Formula, Symmetry, System, Theory, First-shell Hf bond distance (max.) [Å], Perpendicular strain ε⊥ along the (010) normal [%]
monoclinic HfZrO4, "C2/m, No. 12", ε_biax = -0.5% in the (010) plane, PBE, 2.208, 0.460